Crystal & Symmetry & Method & Remark & Energy relative to the composition-weighted average of Sr2PbTiO6 and Ca2PbTiO6 in their I4/m forms [meV per atom] \\
\hline
tetragonal SrCaPbTiO6 & I-4, no. 82 & LDA+U & doubtful: the cell and its end members may not have kept one structure & -1.864 \\